W4Se5Te3 in Cm; MACE-MPA-0+D3(BJ) (machine-learned potential); VRH shear modulus G 35.75 GPa; isotropic Young's modulus in the Voigt–Reuss–Hill (VRH) scheme 90.66 GPa; νH 0.268
AgTlSTe in P1; PET-OMat-S (machine-learned potential); VRH shear modulus G 12.73 GPa; isotropic Young's modulus in the Voigt–Reuss–Hill (VRH) scheme 34.29 GPa; νH 0.346; longitudinal acoustic velocity (polycrystalline average) 2.930 km/s; vt (polycrystal) 1.421 km/s; Debye characteristic temperature from elastic data 151.2 K